First-principles data

- LiCaB9 in C2/m, (20-1) surface: r2SCAN E_vac − EF 3.72 eV
- Ca3TeSeS (10-12) in P6_3mc, No. 186: r2SCAN+rVV10 (remark: may be polar) surface energy γ 0.87 J/m2
- CaAl2ThO6 (calcium aluminum thorium oxide) in R32, No. 155: HSE06 theoretical energy gap 6.55 eV
- Cu6Al19S32 (copper aluminum sulfide) in Cm, No. 8: r2SCAN shear elastic modulus 29 GPa, E 74 GPa